First-principles data

Within transition-state theory on optB88-vdW//r²SCAN+rVV10, the reaction Mo(CO)6 → Mo(CO)5* + CO* at a full inhibitor layer of methanethiol (bound by MeSH → CH3S* + ½ H2; 6.2 per nm²) on bare TiN(100) (1.78 nm² cell, gas at 10 Pa) (remark: not checked against measurements; from a constrained structure, not a true saddle; the final products' energy is unknown; with estimated vibrations) is found to have a log10(r_net / s⁻¹) per site at 150 °C, competing reactions neglected of -36.6, a log10(r_net / s⁻¹) per site at 250 °C, competing reactions neglected of -30.0 and a log10(r_net / s⁻¹) per site at 350 °C, competing reactions neglected of -25.5.